Calculations on C11H16Cu3N6OS3 (P-1, triclinic) with HSE06 yield a computed least direct gap of 2.22 eV.
With HSE06, we obtain for Sr2YbNbO6 (P2_1/c, monoclinic) a computed least direct gap of 4.87 eV.